Computed values

* Si0.5Ge0.5(100), with OH on each dimer's Si and H on its Ge, on alternate sides of the row, band of the antisymmetric C-H stretch of CH3 bonded to Si (6 modes per cell) at the reacting site after the step O-H* + SiMe3(NMe2) → O-SiMe3* + HNMe2, 1.2 nm² cell: r2SCAN+rVV10 (remark: not checked against measurements; one random arrangement of the alloy; the product may have lower forms) integrated IR absorption intensity per cell, polarised along the surface normal 11 km/mol
* HfB2 [P6/mmm], Pt migration by the interstitial mechanism: PBEsol on r2SCAN geometries (remark: not checked against measurements; may not be converged with the cell's size) dissolution energy of Pt at the rate-limiting saddle point (reference: bulk platinum) 12.78 eV
* reaction Ru(C2H5)Cp(CO)2* → Ru(C2H5)(CO)2* + (Cp)* on Ru(0001) precovered with 7.5 NH per nm², supercell area of 1.59 nm²: harmonic transition-state theory on rev-vdW-DF2 (remark: this method missed its lab check on clean surfaces' barriers; the layer has a lower arrangement that the search missed; may be too fast, as any rise to the separated fragments isn't counted) log₁₀ of the forward rate constant k_f (s⁻¹) at 200 °C -4.1, log₁₀ of the forward rate constant k_f (s⁻¹) at 300 °C -0.7, log₁₀ of the forward rate constant k_f (s⁻¹) at 400 °C 1.7
* Co [P63/mmc], step along [1-210] (that of faces tilted towards (10-10)) on the (10-11) surface, unreconstructed, terrace ending in a close pair of planes, one layer high, from the vicinal (30-32) surface with terraces 12.5 Å wide, lowest-energy edge termination in PBEsol, whose least coordinated atom is Co with 8 neighbours: DFT-PBEsol relaxation-induced lowering of the step energy E_step per repeat unit along the edge 25 meV, excess broken bonds over the flat terrace per repeat unit of the step edge (bond length ≤ 2.92 Å) 0.56, repeat distance along the step 2.45 Å, height of the surface step 1.87 Å
* slab model of the orthorhombic Pca21 ZrO2 (001) surface (free-standing, 6 cation layers), polar direction [001], 1×2 periodicity, 2 each of OH⁻/H⁺ adsorbed on the positive/negative surface, 2 Zr-site Gd and 1 V_O, all per 53 Å² cell, dopants in the film's center: r2SCAN+rVV10 (remark: not checked against measurements; the doped film is only metastable; includes a rearrangement of a face; sensitive to the arrangement of H; its sign can depend on which middle layer the dopants took) ΔE_vac(doped) − ΔE_vac(undoped) with ΔE_vac taken as positive minus negative polar face -1.40 eV
* bare α-Al2O3(0001), reaction SiH2(NHtBu)2 → SiH2(NHtBu)* + NHtBu* (dissociative adsorption), 1.37 nm² cell: HSE06-D3(BJ)//r2SCAN+rVV10 (remark: not checked against measurements) ΔE from the isolated reactants to the product at the lowest-energy site found -3.25 eV
* interstitial Mn impurity in hydrogenated silicon carbonitride dielectric (amorphous SiCN:H, [H] = 39 at.%), charge +3, Fermi level at the gap centre, ⟨lowest-energy site⟩ averaged over the simulation cells: r2SCAN+rVV10 on r2SCAN geometries (remark: not checked against measurements; the glass is a bond-switching model; charge or spin leaves the guest in some cells; the glass settled further in some cells) insertion energy relative to bulk Mn 5.82 eV, dissolution energy with respect to a free Mn atom 2.37 eV
* an O vacancy with added H near the interface of amorphous Al2O3 on amorphous SiO2, 0.5 Å into the amorphous SiO2 from interface 1: DFT (r2SCAN) (remark: one site in one model; an unsure charge correction; not checked against measurements) H binding energy relative to interstitial H 4.3 Å into a-SiO2, positive if bound, E_F at midgap of a-Al2O3 1.23 eV
* polar orthorhombic (Pca21) HfO2 with Sc on 6.25% of the cation sites and compensating vacancies on 1.56% of the O sites, (001) film at +2% biaxial strain, one quasi-random Hf30Sc2O63 cell: r2SCAN+rVV10 mean displacement of the anions along the polar axis from the cubic fluorite positions 0.253 Å
* amorphous indium gallium zinc oxide with an atomic ratio of In:Ga:Zn = 1:4:1, O atom (bonded to 2 Ga and 2 Zn; 3.01 Å from the defect) at an O vacancy holding one H (charge +1; as H on metal; the missing O was bonded to 1 In, 1 Ga and 2 Zn; nearest metals Zn at 1.9 Å, Zn at 1.9 Å, In at 2.2 Å, Ga at 2.5 Å and Ga at 3.6 Å): LAK on r2SCAN geometries (remark: such values missed their lab check; a learned potential made the glass) C_Q(¹⁷O) -2.48 MHz
* reduced-density amorphous InGaZnO4 (ρ = 4.75 g cm⁻³), O atom (neighbours Zn at 1.83 Å (which has 3 O), In at 2.15 Å (6 O), In at 2.20 Å (6 O)), defect-free, melt-quenched sample 8, broadened by 1 eV, energy scale aligned to the experimental peak of ZnO: r2SCAN with a full core hole (remark: not checked against measurements; a learned potential made the glass) O K-edge σ_abs at peak 1 of 4 0.96 Mb, O K-edge absorption cross section at the 2nd of 4 peaks 0.80 Mb, oxygen K-edge X-ray absorption cross section at peak 3 of 4 0.53 Mb, O K-edge XAS peak cross-section (peak 4 of 4) 0.49 Mb
* monoclinic zirconia [P2_1/c, no. 14], silicon–tantalum defect pair (Si_Zr–Ta_Zr), most stable geometry for each charge state: hybrid DFT (HSE06) (remark: not checked against measurements) lowest eigenvalue of the elastic dipole tensor in charge state +1, with the Fermi level at the VBM (positive for lattice expansion) -21.2 eV, elastic dipole tensor, middle principal component, q = +1, E_F at VBM, positive if the defect expands the lattice -3.7 eV, highest principal component of the elastic dipole tensor, P_max (charge state +1, Fermi level at the valence band maximum, positive for expansion of the host) -0.6 eV
* an extra W atom in amorphous TiO2, charge +6, mean over cells: DFT (r2SCAN) (remark: a learned potential made the glass) q_Bader(W) at the starting point of migration 3.10 e, M_tot (initial state of migration) 0.0 Bohr magnetons, NN distance of W (initial state, IS, of the migration path) 1.75 Å, network deformation energy of the glass in the initial configuration of the diffusion hop 12.52 eV
* MgZn3Se4 [P-43m], B on Zn's site, an ordered alloy: r2SCAN with HSE06 band edges (remark: a charge may not be stable; a further charge may be stable; this method missed its lab check) upper limit of the stable charge-state range 1 e, lowest stable charge state q -1 e
* silicon vacancy (V_Si) in the vicinity of the Si(001)-HfO2 interface, 4.6 Å into the Si from interface 2, the lower (001) face of Si against HfO2, at a site bonded to 4 Si: hybrid DFT (HSE06) (remark: one site in one model; the defect moves or rebonds away from this site; this method missed its lab check) isotropic hyperfine coupling constant A_iso of the 29Si nucleus with the most spin density, charge state -1 -277.7 MHz
* pristine Ta(110), surface Ta atom (bonded to H and 10 Ta, and to C and Si of the adsorbate; 0.2 Å above the adsorbate-free surface's top heavy atom) beside the adsorbed product of the step SiHMe3 → SiMe3* + H*, adsorbed at a surface density of 0.81 × 10¹⁴ per cm²: PBEsol ΔSCF on r2SCAN+rVV10 geometries (remark: its lab check passed, but had no case like this; the product may have lower forms) Ta 4f7/2 binding energy (referenced to the Fermi level, calibrated to one measured line) 22.08 eV, Ta 4f7/2 chemical shift referenced to the substrate's own Ta 4f7/2 line 0.52 eV
* wurtzite AlN [P63mc], Ga on Al's site next to Ti on Al's site, charge 0, spin 1/2, about C1 symmetry, nucleus: Al with 4 N at 1.88 to 1.90 Å, 3.03 Å from the atom with the most spin: r2SCAN on HSE06 geometries (remark: the isotropic part lacks core polarization) ²⁷Al isotropic hyperfine coupling constant 22.2 MHz, ²⁷Al anisotropic hyperfine constant b (A∥ = a + 2b) 0.80 MHz
* amorphous Ta2O5 with 4.7 OH per nm², etch step HBr(g) → Br (held as an anion, near the surface but with no covalent bond to it) + H (on 1 O) (HBr splitting its H-Br bond, starting over Ta and O), 1.27 nm² cell: r2SCAN+rVV10 (remark: one patch of a glass that a learned potential made; the surface is metastable, as it has a lower form; charges from the smooth valence density) Bader charge summed over all atoms from the incoming gas in the adsorbed-product configuration -0.06 e
* ScN [Fm-3m], in tension along [110], other stresses relaxed: DFT (r2SCAN) (remark: past the first instability in r2SCAN) transverse strain ε_⊥ orthogonal to [001] and the load under an applied tensile strain of 37.5% 3.3 %
* Pb adatom on free-standing 1L 1H-WSe2 with one top-face Se atom exchanged for O, relaxed adsorption geometry, approach from above, periodic sheet of 81 atoms: r2SCAN+rVV10 highest occupied molecular orbital (HOMO) energy with respect to the vacuum on the atom's side of the sheet -4.05 eV, lowest unoccupied eigenvalue aligned to the electrostatic vacuum potential on the atom's side -3.61 eV
* cubic tungsten [Pm-3n, no. 223], substitutional niobium dopant (Nb_W), lowest-energy inequivalent site: PBEsol on r2SCAN geometries (remark: not checked against measurements) heat of solution of Nb from bulk niobium -0.10 eV
* pristine InP(110), surface In atom (bonded to 3 P, and to N of the adsorbate; 0.3 Å below the adsorbate-free surface's top heavy atom; one of 2 alike) beside the adsorbed product of the step N2H4 → NHNH2* + H* (N2H4 dissociates at a bond to H), adsorbed at a surface density of 0.68 × 10¹⁴ per cm²: r2SCAN ΔSCF on r2SCAN+rVV10 geometries (remark: its lab check passed, but had no case like this; the product may have lower forms) In 3d5/2 chemical shift referenced to the substrate's own In 3d5/2 line -0.11 eV, initial-state In 3d5/2 chemical shift referenced to the substrate signal -0.38 eV, final-state contribution to the In 3d5/2 core-level shift relative to the substrate peak 0.27 eV
* reaction Al(CH3CH(CH2)CH3)3* → Al(CH3CH(CH2)CH3)2* + CH3CH(CH2)CH3* on Al-terminated RuAl(100) precovered with 1.9 CH3CH(CH2)CH3 per nm², supercell area of 1.61 nm²: optB88-vdW//rev-vdW-DF2 (remark: the same calculation in rev-vdW-DF2 missed its lab check on clean surfaces' barriers) E_a from the adsorbed reactant 0.73 eV
* Fd-3m diamond containing 1.4×10²¹ cm⁻³ of substitutional Sn (0.781% of all C sites), neutral dopants in a periodic supercell, undoped r2SCAN lattice parameters, without SOC: TASK on r2SCAN geometries (remark: not checked against measurements) rms electron–defect scattering matrix element of the dopant multiplied by supercell volume Ω, for q = 0.88 Å⁻¹ at 0.00 eV from the conduction band edge 12 eV Å³
* tetragonal tungsten disilicide [I4/mmm, no. 139], freestanding (110) thin film (t = 2.95 nm), 13 atomic layers thick, [1-1-1] transport direction, T = 300 K: PBEsol on rescaled r2SCAN geometries (remark: not checked against measurements) ballistic electrical conductance per unit transverse length 10.0 G₀/nm, ballistic conductance per unit area 0.262 ×10¹⁵ S/m², ballistic conductance per unit area relative to bulk 1.57, σ/σ_bulk (same constant τ) 0.854
* diamond cubic Si [Fd-3m], C on Si's site next to C on Si's site, net spin 0 μB at charge 0 and 1 μB at charge -1: DD-r2SCAN (remark: the spin is unsure; may be a broken-symmetry spin state; the pair isn't bound at some charges; such barriers missed their lab check, and real ones can be far lower) E_b (Marcus), hole capture, q = -1 0.67 eV
* adlayer of HfCp on Hf/N-terminated HfN(100), supercell area of 1.54 nm²: r2SCAN+rVV10//rev-vdW-DF2 (remark: not checked against measurements) mean energy of formation per adsorbate from Hf(s), CH4(g) and H2(g) at 0.6 per nm² 5.59 eV
* β-Si3N4(0001) surface terminated with 6.0 F and 6.0 NH per nm², ligand transfer F* + AlCl(CH3)2 → Cl* + AlF(CH3)2, which hands Cl to a top Si atom (originally bonded to 3 N and 1 F), 1.50 nm² supercell: r2SCAN+rVV10 (remark: this method missed its lab check on barriers; a higher saddle may lie on the way) barrier height measured from the adsorbed state 1.55 eV, TS energy relative to separated reactants 0.64 eV, overall activation barrier including product desorption (maximum energy increase from any state to a subsequent one) 1.55 eV
* reaction [Ge(C6H4O2)(OH)3]⁻ + C6H6O2 ⇌ [Ge(C6H4O2)2(OH)(H2O)]⁻ + H2O in aqueous solution, ligand, in any protonation state: catecholate: PBE0-D3(BJ)/SMD//B3LYP-D4 with 12 explicit outer waters (remark: not checked against measurements, and ωB97M-V/SMD's mean absolute error on binding constants is 2.5 log units) log K at 25 °C 7.2
* H interstitial near the interface of SiO2 and Si0.75Ge0.25(110) strained to Si, 2.2 Å from interface 1 inside Si0.75Ge0.25, charge-dependent bonding: 2 Si at +1, 1 Si at -1: TASK (remark: one site in one model; the same calculation in HSE06 missed its lab check) trap energy E_T − E_V for the +1/0 transition, with respect to the Si0.75Ge0.25 valence band 0.12 eV, trap energy E_T − E_V for the 0/-1 transition, with respect to the Si0.75Ge0.25 valence band 0.68 eV
* substitutional C on one Te site with an adjacent Te vacancy on the opposite side of free-standing monolayer 2H-MoTe2: rev-vdW-DF2 (remark: not checked against measurements) E_bind for neutral defects (positive = bound) 1.29 eV
* the gas-phase protolysis Ta(CH3)3Cl2 + CH3CH2OH → Ta(CH3CH2O)(CH3)2Cl2 + CH4: r2SCAN-D4//ωB97X-D3(BJ) (remark: the same calculation in ωB97M-V missed its lab check on transition metals' reaction enthalpies) ΔH_rxn at 298 K -183.2 kJ/mol